Computed values

Ti$_2$Co (space group #139) by BEEF-vdW -> density of states within about 0.2 eV of the Fermi level 0.849 states/eV per atom, mean Fermi velocity 2.918 10⁵ m/s, spin polarisation near the Fermi level 6.67 %, largest spin moment on one atom 0.456 μB